Simulation summary

Crystal & Space group & Case & Theory & Remark & E$_f$ [eV] \\
\hline
NiBi$_2$O$_6$ & Pnnm & neutral vacancy on the O sublattice (site 1 of 2), pure-element reservoirs, 36-atom supercell & GGA-PBEsol & - & 1.21 \\
Cs$_2$SeCl$_6$ & Fm$\bar{3}$m & neutral Se interstitial, pure-element reservoirs, 36-atom supercell & vdW-DF2 & doubtful: it includes the strain energy of another functional's geometry & 1.27 \\
Ti$_2$Ni$_9$Zn & P4/mmm & neutral Ti on the Zn site, pure-element reservoirs, 48-atom supercell & r²SCAN & doubtful & -1.28 \\
La$_2$AuZnSi$_2$ & P$\bar{6}$m2 & neutral vacancy on the Au sublattice, pure-element reservoirs, 24-atom supercell & WC & doubtful: it includes the strain energy of another functional's geometry & 2.25 \\
TaPd$_9$Sb$_2$ & P4/mmm & neutral Ta on the Pd site (site 4 of 4), pure-element reservoirs, 24-atom supercell & GGA-PBEsol & - & 0.73 \\
IrAsTe & Pmn21 & neutral As vacancy, 24-atom cell, from the pure elements & rSCAN & doubtful: it includes the strain energy of another functional's geometry & 3.49 \\
LaCu4Ga6 & P-6m2 & neutral Cu vacancy (9-fold site), 33-atom cell, from the pure elements & GGA-PBEsol & - & 0.44 \\
Au$_7$CuIn$_2$Sb$_2$ & C2/m & neutral Cu on the In site, pure-element reservoirs, 24-atom supercell & HSE & doubtful: it includes the strain energy of another functional's geometry & 1.23 \\
MgIn$_2$HfO$_6$ & R3 & neutral vacancy on the In sublattice (site 1 of 2), pure-element reservoirs, 40-atom supercell & SevenNet-0 (machine-learned potential) & - & 7.40 \\
Ba$_3$Ca & Fm$\bar{3}$m & neutral Ca interstitial, 32-atom supercell, Ba-rich conditions & r²SCAN & doubtful: it includes the strain energy of another functional's geometry & 1.57 \\
Sc$_4$InAlN$_6$ & Pm & neutral vacancy on the Sc sublattice (site 1 of 4), pure-element reservoirs, 24-atom supercell & HSE & doubtful: it includes the strain energy of another functional's geometry & 11.03 \\
Sr3Al2MoO9 & P-3m1 & neutral Sr vacancy (site 2 of 2), 45-atom cell, from the pure elements & TM & doubtful: it includes the strain energy of another functional's geometry & 8.31 \\
LiNi$_2$P$_2$ & I4/mmm & neutral vacancy on the Ni sublattice, pure-element reservoirs, 25-atom supercell & r²SCAN & - & 1.28 \\
CrAuSe4 & P2/m & neutral Au vacancy, 24-atom cell, from the pure elements & r2SCAN+rVV10 & doubtful: it includes the strain energy of another functional's geometry & 1.88 \\
IrRh$_4$Al$_5$ & P4/mmm & neutral vacancy on the Al sublattice (site 2 of 3), pure-element reservoirs, 40-atom supercell & HSE & doubtful: it includes the strain energy of another functional's geometry & 2.61 \\
SnGe$_2$SSe$_2$ & P3m1 & neutral Sn on the S site (next to 3 Ge and 3 Sn), pure-element reservoirs, 36-atom supercell & r²SCAN & - & 1.70 \\